DFT results

Within r²SCAN, a Ga atom (bonded to 4 O; 3.29 Å from the defect) at an O vacancy (charge 0; the missing O was bonded to 3 Ga; nearest metals Ga at 1.5 Å, Ga at 1.7 Å, Ga at 2.5 Å, Ga at 3.3 Å and Ga at 3.5 Å) in a-In–Ga–Zn–O with cation ratio In:Ga:Zn = 1:4:1 (remark: such values missed their lab check; a learned potential made the glass) is found to have a ⁷¹Ga QCC (C_Q) of 24.1 MHz and a η (EFG) of 0.23.